r2SCAN+rVV10 gives InCl3 adsorbed on hydroxylated wurtzite ZnO(10-10), with 3.0 terminal OH, 3.0 bridging OH and 3.0 H2O per nm² (molecular adsorbate, areal density 0.75 nm⁻²) (remark: a bond of the surface opens) a min. d(In–O), adsorbate In to surface O of 2.13 Å, a minimum H-bond length, surface O-H···Cl (H···acceptor distance) of 2.12 Å and a maximum adsorption-induced In–Cl bond length change of 0.252 Å. r2SCAN+rVV10 gives InMe2(OiPr) adsorbed on α-cristobalite SiO2(101) with 4.9 single silanols per nm² (molecular adsorbate, areal density 0.61 nm⁻²) (remark: at best metastable, as a reacted form is lower in r2SCAN+rVV10) a min. d(In–O), adsorbate In to surface O of 2.37 Å, a closest H···O hydrogen-bonding contact, surface O-H as donor of 1.55 Å, a maximum adsorption-induced In–O bond length change of 0.140 Å and a maximum adsorption-induced C–O bond length change of 0.030 Å.